Calculated properties

compound; symmetry; functional; result
ThV2O7·2H2O; P-1; r2SCAN meta-GGA; "elastic tensor component C11 111 GPa; elastic tensor component C12 30.1 GPa; elastic tensor component C13 33.9 GPa; elastic tensor component C22 133 GPa; elastic tensor component C23 39.2 GPa; elastic tensor component C33 104 GPa"
BaMn2(PO4)2; R-3; r2SCAN+U; "dE_g/dP 50.7 meV/GPa; calculated derivative of the band gap with respect to ln V -3.13 eV; calculated rate of change of the minimum vertical gap with the natural logarithm of volume -2.86 eV; logarithmic volume derivative of the magnetic moment 0.03; bulk modulus B 61.8 GPa"